{"formula": "hydroxyl-covered monoclinic HfO2(-111) with OH densities of 2.3 nm⁻² (terminal) and 2.3 nm⁻² (bridging)", "case": "surface Hf atom (bonded to 6 O and H; 1.7 Å below the adsorbate-free surface's top heavy atom) beside reacted Ta(NMe2)5 (turned into C10H31N5Ta (with H from the slab, on Hf and O)), surface coverage 0.76 nm⁻²", "xc": "HSE06 ΔSCF on r²SCAN+rVV10 geometries", "remark": "its lab check passed, but had no case like this; its calibration, in a metal, may not carry over; other products may be lower; less sure, as electrons probably drifted into a level that the hole pulls down; less sure for a transition metal in a compound", "binding energy E_b of the hafnium 4f7/2 level with respect to the vacuum level of the surface without adsorbates (calibrated to one measured line) [eV]": 21.56}
{"formula": "H-terminated Si(111)", "case": "reaction Si3H8(g) + H* → Si2H5* + SiH4(g) (exchange with a surface group; the molecule's Si atom gives one of its own H atoms to the leaving group, and takes the surface's) at a surface Si atom, lateral cell size 1.15 nm²", "xc": "r²SCAN+rVV10", "remark": "the saddle covers only part of the step", "zero-point energy correction to the activation barrier from the adsorbed state [eV]": -0.02, "ΔZPE‡ relative to the separated reactants [eV]": -0.01}
{"formula": "Ta3Be2", "sg": "P4/mbm", "case": "r2SCAN structure", "xc": "r²SCAN + Boltzmann transport with a constant mean free path", "remark": "this method missed its lab check", "ordinary low-field Hall coefficient R_H for B ∥ a at 295 K (negative for electrons) [×10⁻¹⁰ m³/C]": 0.849, "ordinary Hall coefficient R_0 in the low-field limit (T = 295 K, H ∥ c, negative for electrons) [×10⁻¹⁰ m³/C]": 2.78, "orientationally averaged weak-field ordinary Hall coefficient at 295 K [×10⁻¹⁰ m³/C]": 1.49}
{"formula": "substitutional Gd on the Al site at the 180° domain wall lying in the (21-30) plane of wurtzite AlN", "case": "IDB* inversion domain boundary, kinks every 2½ unit cells, wall step by motion of these kinks, defect charge 0, 1 defect per 82 Å² of wall", "xc": "HSE06 on r²SCAN+rVV10 geometries", "remark": "not checked against measurements; a deeper place may be missing", "energy of attraction between the defect and the domain wall (negative if they repel) [eV]": 0.053}